Formula, Symmetry, Case, Method, Remark, ¹⁸³W hyperfine tensor principal value of smallest magnitude [MHz], ¹⁸³W hyperfine tensor principal value of intermediate magnitude [MHz], Largest-magnitude principal value of the ¹⁸³W hyperfine tensor [MHz]
ordered Hf0.5Zr0.5O2, Pc, "W–vacancy defect pair (W(Hf)–v(Hf)), polar orthorhombic phase, Hf and Zr in alternate (001) planes, charge -3, spin 1/2, about C1 symmetry, nucleus: W with 7 O at 1.82 to 2.32 Å, part of the defect and with the most spin", HSE06, "transition-metal guests' couplings missed their lab check; much of the isotropic part may be the PAW potential's error; the PAW potential made test molecules' isotropic parts too large; the orbital term is left out, and may be large; the isotropic part lacks core polarization; in a test radical the isotropic part was over 25% off the all-electron value", -113, -185, -238